DFT results

PBEsol+SOC predicts that orthorhombic NiGe (Pnma) (at 3 GPa) has an average DOS within approximately ±0.2 eV of the Fermi level of 0.286 states/eV per atom.

r2SCAN gives tetragonal Hf₄CN₃ (I4/mmm, tetragonal) (under 4 GPa pressure) an average DOS within approximately ±0.2 eV of the Fermi level of 0.240 states/eV per atom.